Calculated properties

r2SCAN+rVV10 run on Si(110) surface with all other sites capped by H, band of the Si-H stretch of SiH bonded to Ge and two Si (one mode per cell) at the reacting site after the step SiH2Cl* → SiH* + HCl(g) (at two bonded surface atoms (Ge-SiH2Cl and Ge-H)), A_cell = 1.3 nm² (remark: the product may have lower forms) finished: mean length of the bonds involved in the stretch = 1.495 Å, Cartesian spring constant between the bonded atoms along the internuclear axis = 15.8 eV/Å²
r2SCAN+rVV10 run on hydroxylated α-cristobalite SiO₂(101) (single silanols, 4.9 OH/nm²), band of the O-H stretch of OH bonded to Si (one mode per cell) at the reacting site before the step O-SiH3* + H2O → O-SiH2(OH)* + H2 (earlier: SiH3(NiPr2) binds at O-H and loses NiPr2 as HNiPr2), A_cell = 1.6 nm² finished: mean length of the bonds involved in the stretch = 0.963 Å, Cartesian spring constant between the bonded atoms along the internuclear axis = 48.5 eV/Å²
r2SCAN+rVV10 run on bare (0001)-oriented β-Si₃N₄ surface, band of the antisymmetric Si-N stretch of N bonded to Hf and two Si (3 modes per cell) at the reacting site after the step HfCl4 → HfCl3* + Cl*, A_cell = 1.5 nm² (remark: the product may have lower forms) finished: mean length of the bonds involved in the stretch = 1.720 Å, Cartesian spring constant between the bonded atoms along the internuclear axis = 17.4 eV/Å², band composition (share of the assigned motion) = 70 %
rev-vdW-DF2 run on hydroxylated monoclinic HfO2(-111), with 2.3 terminal OH and 2.3 bridging OH per nm², band of the C-H stretch of CH bonded to two C (5 modes per cell) at the reacting site after the step OH* + aniline → NHPh* + H2O, 1.3 nm² cell (remark: the product may have lower forms) finished: mean length of the bonds involved in the stretch = 1.094 Å